## surface reaction NH_ads + O_ads → OH_ads + N_ads on Mo(110)
harmonic transition-state theory on RPBE//rev-vdW-DF2 results
log10 of the forward rate constant in s⁻¹ (200 °C, per site at unit coverages): -3.2
log10 of the forward rate constant in s⁻¹ (300 °C, per site at unit coverages): -0.4
log10 of the forward rate constant in s⁻¹ (400 °C, per site at unit coverages): 1.6
log10 of the backward rate constant in s⁻¹ (300 °C, per site at unit coverages): 7.3